First-principles data

[DFT (r2SCAN)] Cu2HgGeSe2Te2 (C2, no. 5), substitutional Tl impurity at the Hg site, 1 out of 4: substitution energy = 0.31 eV
[PET-OMat-S (machine-learned potential)] Mg2Sc4SnSi3 (Amm2): shear modulus (Hill average) = 50.89 GPa, Young's modulus (Hill average) = 126.1 GPa, highest zone-centre vibration of the computed cell = 397.0 cm⁻¹, energy of mixing from MgSc2Sn2 and MgSc2Si2 in the P4/mbm structure = 24.84 meV/atom, Poisson's ratio (Hill average) = 0.239, longitudinal speed of sound in a polycrystal = 6.419 km/s
[DFT-PBEsol] Sr3Cd2P4 (C2/m, no. 12), substitutional C impurity at the P site (8-fold site), 1 out of 16: substitution energy = 3.62 eV
[DFT-PBEsol] Sr2LaCoMnO7 (I4mm, no. 107), neutral O monovacancy (next to 1 Co), 48-site supercell: density of states within about 0.4 eV of the Fermi level = 0.312 states/eV per atom, spin polarisation near the Fermi level = -33.47 %, largest spin moment on one atom = 2.642 μB
[DD-RSH-CAM] In2Al2P3As (Fmm2, no. 42): computed widest gap near the Fermi level = 2.081 eV, computed gap between filled and empty levels = 2.081 eV
[v2-sregTM] LaScZn2 (P4/mmm, no. 123), (110) slab, d_slab = 9.7 Å: computed band gap = 0.00 eV
[DFT (LDA)] CaC2-type BaO2, (100) slab, d_slab = 15.1 Å: surface energy = 1.32 J/m2
[DFT (r2SCAN)] MgCdS2 (Pmc21, no. 26), (110) slab, d_slab = 14.1 Å: computed smallest direct gap = 2.706 eV
[hybrid DFT (HSE06)] TaFeGe (P63mc), (11-20) surface, 6.1 Å film: computed band gap = 0.00 eV
[hybrid DFT (HSE06)] Ni3In (P63/mmc), Zr substituting for In, 1 in 6 (remark: doubtful: it includes the strain energy of another functional's geometry): substitution energy = -0.94 eV
[PBEsol+DMFT] Zr4VCN4 (I4mm, no. 107), (110) slab, d_slab = 4.5 Å: largest lasting moment of a d shell in the paramagnet = 1.277 μB, largest instantaneous moment of a d shell = 2.137 μB, mass enhancement of the quasiparticles = 1.740
[DFT (LDA)] Zr2WTiTe8 (C2/m, no. 12), two-dimensional structure, layer number N = 1 (remark: doubtful: it includes the strain energy of another functional's geometry): formation energy = -0.44 eV/atom
[hybrid DFT (HSE06)] MgCoO3 (R-3): largest spin moment on one atom = 0.982 μB
[DFT-PBEsol] Ti2VSi6 (C222, no. 21), neutral Ti monovacancy, 36-atom simulation cell, with respect to the elemental phases: formation energy = 4.02 eV
[HSE12s+SOC] LaSc2Al3 (P4/mmm, no. 123): density of states within about 0.2 eV of the Fermi level = 0.411 states/eV per atom
[DFT (r2SCAN)] LaGa3Al (I4mm, no. 107), neutral Al self-interstitial, 25-site supercell: density of states within about 0.4 eV of the Fermi level = 0.409 states/eV per atom
[DFT (r2SCAN)] Zn8S7Se (P-4m2, no. 115): lattice constant a = 3.836 Å, lattice constant c = 21.68 Å
[DFT-PBEsol] Cr2Rh5 (C2/c, no. 15), (001) slab, d_slab = 10.1 Å: surface energy = 2.96 J/m2
[SevenNet-l3i5 (machine-learned potential)] InCrO2 (R-3m, no. 166), (11-20) slab, d_slab = 4.5 Å: surface energy = 1.21 J/m2
[DFT-PBEsol] Mg2Sc2Cu (I4/mmm, no. 139): lowest optical phonon at the zone centre (negative if imaginary) = 120.4 cm⁻¹
[DFT (r2SCAN)] MgAgCl3 (P21/m, no. 11), (001) slab, d_slab = 17.7 Å (remark: doubtful: it includes the strain energy of another functional's geometry): surface energy = 0.08 J/m2
[rMS-RPBEl] YScSb2, (001) thin film, ~8 Å thick ({110} of the parent cubic lattice), outermost Sb replaced by Bi: density of states within about 0.2 eV of the Fermi level = 0.391 states/eV per atom
[r2SCAN+SOC] Cu4Al (P213, no. 198), substitutional Cd impurity at the Al site, 1 out of 8: density of states within about 0.4 eV of the Fermi level = 0.294 states/eV per atom
[DFT (LDA)] Mg6SeSTe4 (Cm, no. 8) (remark: doubtful: it includes the strain energy of another functional's geometry): formation energy = -1.00 eV/atom
[r2SCAN+D3(BJ)] Ga2TeS (C2/m), sheet, 2 layers: ionization potential = 5.42 eV
[GAM] MoAs2 (C2/m), (010) surface, 8.2 Å film: work function = 4.40 eV
[HISS] Sc2HfCu, (110) thin film, approximately 9 Å thick, indexed in the ordered unit cell, with Au on the outermost Cu sites: computed band gap = 0.00 eV
[DFT (r2SCAN)] Mo2Ga2C (P63/mmc, no. 194), substitutional Si impurity at the Ga site, 1 out of 16 (remark: doubtful): substitution energy = 0.02 eV
[SG4] Sc12TiAl3 (P4/mmm, no. 123): density of states within about 0.4 eV of the Fermi level = 1.313 states/eV per atom
[hybrid DFT (HSE06)] L12 VRh3: density of states within about 0.4 eV of the Fermi level = 0.397 states/eV per atom
[PET-OMat-S (machine-learned potential)] Au3Cu7Ga4 (P-1, no. 2), neutral Cu monovacancy (next to 1 Au, 6 Cu and 4 Ga), 28-atom simulation cell, with respect to the elemental phases: formation energy = 0.19 eV
[SevenNet-0 (machine-learned potential)] 2H-YCuO2 (P63/mmc, no. 194), (11-20) slab, d_slab = 8.8 Å: surface energy = 0.91 J/m2